Task: estimate the MS-B86bl result for Ti<sub>6</sub>In<sub>2</sub>O (Fm-3m).
Answer: energy of formation -0.74 eV/atom

Task: estimate the HSE06 result for Mg<sub>3</sub>Pt<sub>2</sub>In<sub>2</sub> (R-3m).
Answer: volume 19.1 Å³/atom